{"compound": "argentous oxide", "space_group": "Cmme, no. 67", "system": "+1.6% biaxial strain in the (110) plane", "method": "GGA-PBEsol", "a-axis length [Å]": 6.430, "cell length b [Å]": 6.758, "cell length c [Å]": 4.779}